{"compound": "amorphous Si60Y23Mg17 oxide", "method": "HSE", "remark": "a learned potential made the glass", "calculated gap with tail states [eV]": 6.036}
{"compound": "amorphous In72Hf28 oxide", "method": "r²SCAN+rVV10", "remark": "a learned potential made the glass", "specific mass [g/cm^3]": 7.71}
{"compound": "a-Hf0.1667Si0.1667O0.6667", "system": "Cl interstitial, mean across sites", "method": "HSE", "remark": "this method missed its lab check; a learned potential made the glass", "vertical transition level (+1 → 0) relative to the valence band maximum [eV]": 5.46, "vertical charge transition level below the CBM, charge +1 to 0 [eV]": 0.48, "vertical transition level (0 → -1) relative to the valence band maximum [eV]": 3.49, "vertical charge transition level below the CBM, charge 0 to -1 [eV]": 2.45}
{"compound": "a-Al0.25Si0.125O0.625", "system": "As atom occupying an Al site, mean across sites", "method": "HSE", "remark": "this method failed its lab check; a learned potential made the glass; HSE06 spreads holes too much in silica", "charge-state transition level (2+/+) referenced to the VBM [eV]": 2.36, "charge-state transition level (2+/+) under the CBM [eV]": 3.38, "charge-state transition level (+/0) referenced to the VBM [eV]": 1.65, "charge-state transition level (+/0) under the CBM [eV]": 4.09, "charge-state transition level (0/-) referenced to the VBM [eV]": 4.65, "charge-state transition level (0/-) under the CBM [eV]": 1.09}
{"compound": "a-Si0.57H0.17C0.15N0.11 (2.375 g/cc)", "method": "r²SCAN", "remark": "a learned potential made the glass", "static relative permittivity": 11.633}
{"compound": "amorphous As11Te89", "method": "r²SCAN+rVV10", "remark": "a learned potential made the glass; this method failed its lab check; its conductivities tend to be low", "thermal conductivity at 300 K from Allen-Feldman theory [W/mK]": 0.144, "D_th at 300 K [mm²/s]": 0.127}
{"compound": "amorphous Ta64Ba36 oxide", "method": "r²SCAN+rVV10", "remark": "a learned potential made the glass", "optical dielectric constant": 3.67, "static relative permittivity": 15.7}
{"compound": "a-Sn0.4Zn0.28In0.27Ge0.05O1.585", "method": "r²SCAN with HSE06's shift", "remark": "a learned potential made the glass", "index of refraction at 633 nm": 2.078}